| Compound | Space group | System | Method | Formation enthalpy [eV atom⁻¹] | experiment |
|---|---|---|---|---|---|
| monoclinic lithium zirconate | - | - | r2SCAN+rVV10 | -3.01 | formation enthalpy -1760.2 kJ/mol (298.15 K) |
| magnesium gold antimonide MgAuSb | F-43m, No. 216 | - | DFT (r2SCAN) | -0.48 | - |
| barium calcium aluminum fluoride BaCaAlF7 | P2/c, No. 13 | - | r2SCAN+rVV10 | -4.17 | - |
| barium strontium hafnium oxide BaSr3Hf4O12 | P4/mmm, No. 123 | - | hybrid DFT (HSE06) | -3.43 | - |
| Nb4GaGeC2 | P-6m2, No. 187 | - | DFT (r2SCAN) | -0.59 | - |
| Hf4Co2In3Ga2 | C2/m | - | DFT (r2SCAN) | -0.26 | - |
| Bi8WSb3S16Br4 | P-1 | - | r2SCAN+rVV10 | -0.46 | - |
| CuHg2BSe4 | I-4 | - | hybrid DFT (HSE06) | -0.26 | - |
| cesium lutetium cadmium telluride CsLuCdTe3 | Cmcm, No. 63 | - | hybrid DFT (HSE06) | -1.23 | - |
| scandium vanadate (ScVO4) | P2, No. 3 | no spin | DFT (r2SCAN) | -3.03 | - |
| Ce2Sn5 | Cmmm | - | r2SCAN+rVV10 | -0.64 | - |
| Ti2GeO6 | P321, No. 150 | no spin | DFT (r2SCAN) | -2.79 | - |
| strontium platinum arsenide Sr2PtAs2 | Cmc21, No. 36 | - | DFT (r2SCAN) | -1.18 | - |
| Hf-Mn-Fe compound Hf3MnFe8 | R3m, No. 160 | - | DFT (r2SCAN) | -0.21 | - |
| Rb8Na16Sb8TeSe31 | Cm, No. 8 | - | HSEsol | -0.87 | - |
| zinc titanium nitride ZnTi4N3 | P63/mmc, No. 194 | - | DFT-PBEsol | -1.54 | - |